## orthorhombic CdZnSSe (space group Pmm2), Cd-site Ag (Ag$_{\mathrm{Cd}}$), 1/8 substitution
PBE results
energy of substitution: 1.72 eV

## tetragonal Ga$_3$AlAs$_4$ (space group P$\bar{4}$m2), Ga-site Hg (Hg$_{\mathrm{Ga}}$) (site 2 of 2), +1% (001) epitaxial strain, dopant fraction 1/12
r2SCAN+rVV10 results
remark: doubtful: it includes the strain energy of another functional's geometry
energy of substitution: 1.79 eV

## t-zirconia, Zr-site Cu (Cu$_{\mathrm{Zr}}$), 1/8 substitution
RPBE results
remark: doubtful: it includes the strain energy of another functional's geometry
energy of substitution: 11.25 eV

## GaAlP2 (space group P-4m2), Si substituting for Ga, 1 in 8
revPBE+D3(BJ) results
remark: doubtful: it includes the strain energy of another functional's geometry
energy of substitution: 1.32 eV

## NbSnS4 (space group P-3m1), Te substituting for S (next to 3 Nb), 1 in 16
LAK results
remark: doubtful: it includes the strain energy of another functional's geometry
energy of substitution: 1.05 eV

## trigonal Zr$_3$TaAl$_2$C$_2$ (space group P3m1), C-site N (N$_{\mathrm{C}}$) (next to 6 Zr), 1/8 substitution
MACE-MPA-0 (machine-learned potential) results
energy of substitution: -1.63 eV

## InAlN2 (space group P3m1), Si substituting for N (next to 3 Al and 1 In), 1 in 18
PBEsol results
energy of substitution: 4.70 eV

## YBiO4 (space group I41/amd), Lu substituting for Y, 1 in 4
r2SCAN results
energy of substitution: 0.31 eV

## Nb2CN (space group P-3m1), Ta substituting for Nb, under +2% of biaxial strain in the (0001) plane, 1 in 18
LDA results
remark: doubtful: it includes the strain energy of another functional's geometry
energy of substitution: -0.02 eV

## rhombohedral Mn$_2$SSe (space group R$\bar{3}$m), Se-site Sb (Sb$_{\mathrm{Se}}$), 1/7 substitution
r2SCAN results
remark: doubtful: it includes the strain energy of another functional's geometry
energy of substitution: 3.68 eV

## monoclinic TiSnS$_2$Se$_2$ (space group P2/m), Sn-site Sb (Sb$_{\mathrm{Sn}}$), 1/4 substitution
PBE+D3(BJ) results
energy of substitution: 0.37 eV

## monoclinic In$_6$PAs$_3$Sb$_2$ (space group Cm), In-site Cd (Cd$_{\mathrm{In}}$) (site 2 of 6), 1/12 substitution
PBEsol results
remark: doubtful
energy of substitution: 0.18 eV

## orthorhombic Zr$_2$TaNbN$_4$ (space group Pmm2), Nb-site Sb (Sb$_{\mathrm{Nb}}$), 1/4 substitution
r2SCAN results
energy of substitution: 6.09 eV

## ScNbIr6B (space group F-43m), Sn on the Nb site (Sn(Nb)), sublattice concentration 1/4
PET-MAD-S 1.6 (machine-learned potential) results
energy of substitution: 1.42 eV

## HfTiNi2Sn2 (space group Pmn21), As substituting for Sn (next to 4 Hf, 4 Ni and 2 Ti), 1 in 8
LDA results
remark: doubtful: it includes the strain energy of another functional's geometry
energy of substitution: -0.26 eV

## germanium phosphide, P-site Se (Se$_{\mathrm{P}}$) (site 1 of 3) in a sheet, 1/18 substitution
LDA results
remark: doubtful
energy of substitution: 0.52 eV

## trigonal MgZnO$_2$ (space group P3m1), Zn-site Al (Al$_{\mathrm{Zn}}$) (site 2 of 2), 1/8 substitution
PBEsol results
energy of substitution: -2.43 eV

## orthorhombic NaAlSi (space group Cmme), Si-site As (As$_{\mathrm{Si}}$), -1% (110) epitaxial strain, dopant fraction 1/8
PET-OMat-S (machine-learned potential) results
energy of substitution: -0.89 eV

## trigonal Pt$_5$S$_2$Se$_8$ (space group P$\bar{3}$m1), Se-site Cl (Cl$_{\mathrm{Se}}$) (site 2 of 4), 1/32 substitution
SevenNet-0 (machine-learned potential) results
remark: doubtful: it includes the strain energy of another functional's geometry
energy of substitution: -0.20 eV

## tetragonal calcium lanthanum sulfide (space group I$\bar{4}$2d), Ca-site Y (Y$_{\mathrm{Ca}}$), 1/4 substitution
MACE-MPA-0 (machine-learned potential) results
energy of substitution: 0.11 eV

## trigonal Ga$_2$AsSb (space group P3m1), Sb-site Te (Te$_{\mathrm{Sb}}$), 1/9 substitution
PBE+D3(BJ) results
remark: doubtful: it includes the strain energy of another functional's geometry
energy of substitution: 0.02 eV

## cubic Li$_3$NbS$_4$ (space group P$\bar{4}$3m), Li-site Ag (Ag$_{\mathrm{Li}}$), 1/12 substitution
MACE-MPA-0 (machine-learned potential) results
energy of substitution: 1.76 eV

## hexagonal TaWS$_2$Se$_2$ (space group P$\bar{6}$m2), Ta-site Nb (Nb$_{\mathrm{Ta}}$), 1/4 substitution
PBE results
remark: doubtful: it includes the strain energy of another functional's geometry
energy of substitution: -0.08 eV

## monoclinic In$_5$P$_2$As$_3$ (space group Cm), P-site Se (Se$_{\mathrm{P}}$) (site 2 of 2), 1/6 substitution
PBE results
remark: doubtful: it includes the strain energy of another functional's geometry
energy of substitution: -0.21 eV